| Crystal | Space group | Case | Method | Result |
|---|---|---|---|---|
| LiAlW2O8 | P2 | - | HSE06@PBE | calculated band gap 4.8 eV |
| PtPdSe2S2 | P21/c | - | HSE06@PBE | calculated band gap 1.1 eV |
| Nb3V2CN4 | Amm2 | point defect B(N) (site 2 of 4), x_B = 12.5% | r²SCAN | density of states within about 0.4 eV of the Fermi level 0.490 states/eV per atom |
| Pb2SnS2Se | P3m1 | (11-20) surface, 4.3 Å film | HSE06@PBE | electron affinity 3.1 eV |